Calculated properties

| formula | system | method | remark | result |
|---|---|---|---|---|
| the reaction cyclo[C(CHCH2)CHCHCHCH]* + O* → cyclo[C(CHCH)CHCHCHCH]* + OH* on Rh(211) | - | harmonic transition-state theory on r²SCAN+rVV10//rev-vdW-DF2 | the same calculation in rev-vdW-DF2 missed its lab check on barriers; the slab's lower magnetic state isn't used | log10(k$_f$/s⁻¹) at 200 °C, per site at unit coverages 2.4; log10(k$_f$/s⁻¹) at 300 °C, per site at unit coverages 4.2; log10(k$_f$/s⁻¹) at 400 °C, per site at unit coverages 5.4; log10 of the backward rate constant in site⁻¹ s⁻¹ at 300 °C and unit coverages 4.4 |
| the reaction HCOOH* + Cl* → HCOO* + HCl* on Ru(0001) | - | harmonic transition-state theory on optB88-vdW//rev-vdW-DF2 | the same calculation in rev-vdW-DF2 missed its lab check on barriers | log10(k$_f$/s⁻¹) at 200 °C, per site at unit coverages 3.7; log10(k$_f$/s⁻¹) at 300 °C, per site at unit coverages 5.2; log10(k$_f$/s⁻¹) at 400 °C, per site at unit coverages 6.3; log10 of the backward rate constant in site⁻¹ s⁻¹ at 300 °C and unit coverages 11.1 |
| the reaction SiN(CH3)2* + H* → HN(CH3)2* + Si* on Ni-terminated δ-Ni2Si(100) (axes b < a < c) | - | harmonic transition-state theory on RPBE//rev-vdW-DF2 | - | log10(k$_f$/s⁻¹) at 200 °C, per site at unit coverages -6.1; log10(k$_f$/s⁻¹) at 300 °C, per site at unit coverages -2.8; log10(k$_f$/s⁻¹) at 400 °C, per site at unit coverages -0.5 |
| the reaction CH3CH2OH* → CH2CH2OH* + H* on Mo(110) | - | harmonic transition-state theory on RPBE//rev-vdW-DF2 | - | base-10 logarithm of the forward reaction rate constant in s⁻¹ at 200 °C 4.0; base-10 logarithm of the forward reaction rate constant in s⁻¹ at 300 °C 5.4; base-10 logarithm of the forward reaction rate constant in s⁻¹ at 400 °C 6.4; log10 of the backward rate constant in site⁻¹ s⁻¹ at 300 °C and unit coverages 3.7; log10 of the reactive uptake coefficient per gas-surface collision at T = 300 °C -10.5 |
| decomposition of adsorbed CH$_2$CHCHCH to adsorbed CHCHCHCH and adsorbed H on the silicon-terminated (10-11) face of hexagonal MoSi$_2$ | - | harmonic transition-state theory on rev-vdW-DF2 | this method missed its lab check on barriers; the barrier may be far too high, as the path may not begin at the reactant's lowest pose | base-10 logarithm of the forward reaction rate constant in s⁻¹ at 200 °C 5.4; base-10 logarithm of the forward reaction rate constant in s⁻¹ at 300 °C 6.7; base-10 logarithm of the forward reaction rate constant in s⁻¹ at 400 °C 7.6; log10 of the backward rate constant in site⁻¹ s⁻¹ at 300 °C and unit coverages 5.0 |
| the reaction cyclo[CCH(O)CH2CH2CCHCH2CH]* → CCHCH2CHCCH2CH2CHO* on Ir(111) | - | harmonic transition-state theory on rev-vdW-DF2 | this method missed its lab check on barriers | base-10 logarithm of the forward reaction rate constant in s⁻¹ at 200 °C 4.5; base-10 logarithm of the forward reaction rate constant in s⁻¹ at 300 °C 6.2; base-10 logarithm of the forward reaction rate constant in s⁻¹ at 400 °C 7.3; log10 of the reverse rate constant in s⁻¹ at 300 °C 4.9 |
| loss of one H atom from adsorbed AlH$_3$Cl to the Al/Ni-terminated NiAl(110) surface, leaving AlH$_2$Cl* and H* | - | harmonic transition-state theory on RPBE//rev-vdW-DF2 | - | base-10 logarithm of the forward reaction rate constant in s⁻¹ at 200 °C 12.7; base-10 logarithm of the forward reaction rate constant in s⁻¹ at 300 °C 12.8; base-10 logarithm of the forward reaction rate constant in s⁻¹ at 400 °C 12.8; log10 of the backward rate constant in site⁻¹ s⁻¹ at 300 °C and unit coverages 11.7 |
| the reaction SiClCH2CHCH2* → CH2CHCH2* + SiCl* on Si-terminated MnP-type RhSi(011) (axes b < a < c) | - | harmonic transition-state theory on rev-vdW-DF2 | this method missed its lab check on barriers | base-10 logarithm of the forward reaction rate constant in s⁻¹ at 200 °C 6.1; base-10 logarithm of the forward reaction rate constant in s⁻¹ at 300 °C 7.5; base-10 logarithm of the forward reaction rate constant in s⁻¹ at 400 °C 8.5; log10 of the backward rate constant in site⁻¹ s⁻¹ at 300 °C and unit coverages 8.5 |
| Cl loss from adsorbed MoOCl$_2$ to give MoOCl* and Cl* on β-Mo$_2$N(001) with Mo/N termination | - | harmonic transition-state theory on RPBE//rev-vdW-DF2 | - | base-10 logarithm of the forward reaction rate constant in s⁻¹ at 200 °C 12.4; base-10 logarithm of the forward reaction rate constant in s⁻¹ at 300 °C 12.4; base-10 logarithm of the forward reaction rate constant in s⁻¹ at 400 °C 12.5; log10 of the backward rate constant in site⁻¹ s⁻¹ at 300 °C and unit coverages 8.1 |
| dissociation of SiHOC(CH$_3$)(CHC(CH$_3$)(O))* into acac* and SiH* on Si-terminated NiSi$_2$(111) | acac: acetylacetonate | harmonic transition-state theory on rev-vdW-DF2 | this method missed its lab check on barriers | base-10 logarithm of the forward reaction rate constant in s⁻¹ at 200 °C 0.0; base-10 logarithm of the forward reaction rate constant in s⁻¹ at 300 °C 2.4; base-10 logarithm of the forward reaction rate constant in s⁻¹ at 400 °C 4.2; log10 of the backward rate constant in site⁻¹ s⁻¹ at 300 °C and unit coverages 6.3 |
| splitting of surface-bound SiH$_3$I into surface-bound SiH$_2$I and one hydrogen adatom on the silicon/titanium-terminated (131) face of C54 TiSi$_2$ (a-axis shortest, c-axis longest) | - | harmonic transition-state theory on RPBE//rev-vdW-DF2 | it probably has a faster way to split | base-10 logarithm of the forward reaction rate constant in s⁻¹ at 200 °C 13.0; base-10 logarithm of the forward reaction rate constant in s⁻¹ at 300 °C 13.1; base-10 logarithm of the forward reaction rate constant in s⁻¹ at 400 °C 13.1; log10 of the backward rate constant in site⁻¹ s⁻¹ at 300 °C and unit coverages 9.2; log10 of the reactive uptake coefficient per gas-surface collision at T = 300 °C 0.0 |
| reaction SiC* → C* + Si* on Ru/Si-terminated CsCl-type RuSi(110) | - | harmonic transition-state theory on RPBE//rev-vdW-DF2 | - | base-10 logarithm of the forward reaction rate constant in s⁻¹ at 200 °C 5.4; base-10 logarithm of the forward reaction rate constant in s⁻¹ at 300 °C 6.7; base-10 logarithm of the forward reaction rate constant in s⁻¹ at 400 °C 7.6; log10 of the backward rate constant in site⁻¹ s⁻¹ at 300 °C and unit coverages 10.5 |